Computed values

PBEsol predicts that CoGe2Mn3V2 [R3m, no. 160] (remark: without LO-TO splitting) has a maximum zone-center phonon frequency (no LO-TO splitting) of 322 cm^-1. MACE-MPA-0 (machine-learned potential) gives Ag6AlZr [P4/mmm, no. 123] (remark: without LO-TO splitting) a maximum zone-center phonon frequency (no LO-TO splitting) of 213 cm^-1.